Simulation summary

Ge-I by MS2 -> theoretical smallest direct gap 0.476 eV